Calculated properties

1. B1 lead sulfide(001) surface, 17.7 Å film: PET-OMat-S (machine-learned potential) surface energy σ 0.1 J/m2